According to PBEsol+DMFT, Co$_{2}$RhNiMg$_{4}$Sb$_{4}$ in #23 has a largest persistent d-electron local moment in the paramagnet of 0.627 μB, a max. instantaneous d moment of 1.436 μB and an effective mass enhancement of 1.897.
According to PBEsol+DMFT, a film, in (10-10) orientation, of SnTi$_{2}$ (t ≈ 8 Å, outermost Sn atoms replaced with Si) has a largest persistent d-electron local moment in the paramagnet of 0.570 μB, a max. instantaneous d moment of 1.760 μB and an effective mass enhancement of 1.412.
According to PBEsol+DMFT, Hf-site Cu (Cu$_\text{Hf}$) in hafnon (HfSiO$_{4}$) (1 out of 8) has a largest persistent d-electron local moment in the paramagnet of 0.709 μB and a max. instantaneous d moment of 0.900 μB.
At the PBEsol+DMFT level, VInO$_{4}$-I shows a largest persistent d-electron local moment in the paramagnet of 0.000 μB and a max. instantaneous d moment of 1.479 μB.
At the PBEsol+DMFT level, ZnV$_{2}$N in #194 shows a largest persistent d-electron local moment in the paramagnet of 0.218 μB, a max. instantaneous d moment of 1.865 μB and an effective mass enhancement of 1.335.
According to PBEsol+DMFT, the (11-20) surface of CoPtNi3 in R3m (5.1 Å film) has a largest persistent d-electron local moment in the paramagnet of 1.624 μB, a max. instantaneous d moment of 1.881 μB and an effective mass enhancement of 3.745.
According to PBEsol+DMFT, a neutral Hf vacancy (V$_\text{Hf}$) in ordered Hf$_{0.5}$Zr$_{0.5}$Fe$_{2}$ in #216 (24-site supercell) has a largest persistent d-electron local moment in the paramagnet of 1.200 μB and a max. instantaneous d moment of 2.128 μB.
According to PBEsol+DMFT, C-site S (S$_\text{C}$) (next to 6 W) in W$_{3}$Ti$_{2}$C$_{2}$N$_{3}$ in #156 (1 out of 8) has a largest persistent d-electron local moment in the paramagnet of 0.163 μB and a max. instantaneous d moment of 1.490 μB.
According to PBEsol+DMFT, Hg substituting for Ag in AgMnBr3 in C2/m (16.7% Hg) has a largest persistent d-electron local moment in the paramagnet of 4.857 μB and a max. instantaneous d moment of 4.871 μB.
According to PBEsol+DMFT, InNi$_{2}$Co$_{2}$Sb in #187 (remark: not the ground state) has a largest persistent d-electron local moment in the paramagnet of 0.695 μB, a max. instantaneous d moment of 1.525 μB and an effective mass enhancement of 2.229.
According to PBEsol+DMFT, Fe-site Au (Au$_\text{Fe}$) in CuAl2-type FeGe$_{2}$ (1 out of 8) has a largest persistent d-electron local moment in the paramagnet of 1.461 μB and a max. instantaneous d moment of 2.110 μB.
According to PBEsol+DMFT, PdPtRhTi in #2 has a largest persistent d-electron local moment in the paramagnet of 0.118 μB, a max. instantaneous d moment of 1.569 μB and an effective mass enhancement of 1.128.
According to PBEsol+DMFT, Fe-site Al (Al$_\text{Fe}$) in PtFeSc$_{2}$ in #225 (1 out of 8) has a largest persistent d-electron local moment in the paramagnet of 0.501 μB and a max. instantaneous d moment of 1.744 μB.
According to PBEsol+DMFT, the (001) surface of HfCrP in Pnma (14.9 Å film) has a largest persistent d-electron local moment in the paramagnet of 0.952 μB, a max. instantaneous d moment of 2.151 μB and an effective mass enhancement of 1.633.
At the PBEsol+DMFT level, the (0001) surface of Pd3In in P63/mmc (11.3 Å film) shows a largest persistent d-electron local moment in the paramagnet of 0.025 μB, a max. instantaneous d moment of 0.663 μB and an effective mass enhancement of 1.038.
At the PBEsol+DMFT level, the (10-10) surface of Sc3MnAl3Si2 in P-62m (5.7 Å film) (remark: not the ground state) shows a largest persistent d-electron local moment in the paramagnet of 2.296 μB and a max. instantaneous d moment of 2.778 μB.